ferroelectric orthorhombic hafnium dioxide, complex of substitutional aluminum on the hafnium site and substitutional aluminum on the hafnium site, charge -1, spin 1/2, about C1 symmetry, nucleus: Hf with 7 O at 2.05 to 2.33 Å, 3.48 Å from the atom with the most spin by DD-PBE0 on HSE06 geometries (remark: this charge is never the stable one; the electron may be partly the host's own) -> site spin magnetisation (Voronoi-cell integration) -0.001 electrons
zinc blende carborundum, substitutional ruthenium on the silicon site, 3C polytype, charge +1, spin 1/2, about D2d symmetry, nucleus: Si with 4 C at 1.88 to 1.89 Å, 6.17 Å from the atom with the most spin, mean of 4 alike by r2SCAN on HSE06 geometries -> site spin magnetisation (Voronoi-cell integration) 0.002 electrons